Nb8V2Tc4O7 (space group P4/mmm) by r2SCAN meta-GGA -> energy of formation -1.5 eV per atom